orthorhombic Sb₂Se₃(201) surface (Pnma, #62), Se-terminated, with Sb beneath / r2SCAN+rVV10 / filled surface-state level above Ev: 0.12 eV / onset of empty surface states below the bulk CB edge: 0.14 eV / tensile surface stress τ averaged over in-plane directions: 0.1 N/m
Ga₄O₇Sn (Pmn2₁, #31), native gallium interstitial / DD-RSH-CAM (remark: further charges may be stable) / charge-state transition level (3+/2+) referenced to the VBM: 2.15 eV / charge-state transition level (3+/2+) under the CBM: 3.02 eV / charge-state transition level (2+/+) referenced to the VBM: 3.47 eV / charge-state transition level (2+/+) under the CBM: 1.70 eV
GdAl0.125Sc0.875O3 (Pnma), random alloy / r2SCAN / mixing energy: 11.0 meV/atom / interaction parameter Ω: 0.505 eV per shared site / net magnetic spin moment μ_spin: 0.00 Bohr magnetons per atom / ρ_calc: 6.72 g/cm3 / unit-cell volume increase over the Vegard value: 0.2 %
O₂Sr(201) surface (Pnma, #62), O-terminated, with Sr beneath, from the bulk band edges / HSE06 / E_vac − E_VBM: 4.66 eV
B₄Dy₄F₂O₁₁(001) surface (C2/c, #15), B-terminated, with O and O beneath, from the bulk band edges / r2SCAN (remark: 4f levels left out) / E_vac − E_VBM: 7.15 eV
RhSSn (P2₁/c, #14), arsenic atom occupying a sulfur lattice site, at the defect's most favorable μ limit / r2SCAN with HSE06 band edges / defect formation energy ΔHD,q (q = 0, EF = EV): 1.12 eV / defect formation energy ΔHD,q (q = -1, EF = EV): 1.12 eV
kotulskite (PdTe), In as a dilute alloying solute / r2SCAN (remark: it replaces Te) / ΔH_soln (at solute saturation): -0.06 eV / solute misfit volume: -3.6 Å³ per solute atom
double perovskite MgO₆ReSr₂ / r2SCAN / Re–O nearest-neighbor distance: 1.91 Å / Mg–O nearest-neighbor distance: 2.04 Å / Sr–O nearest-neighbor distance: 2.64 Å
Ba2V2O7 (P-1), (100) surface, ending in half a plane of O over O, from the bulk band edges / HSE06 / electron affinity (EA): 2.97 eV
La6Mg5Ga (Cmmm), (001) surface, ending in half a plane of Mg over 3 La / r2SCAN / E_surf: 0.88 J/m2
BaBi₂SSc₂(101) surface (P4/mmm, #123), ScS-terminated, with Bi beneath / r2SCAN+rVV10 / electron work function: 3.50 eV
α-quartz O₂Si (P3₂21, #154), interstitial sodium / HSE06 (remark: shallow levels aren't counted) / maximum stable defect charge q: 1 e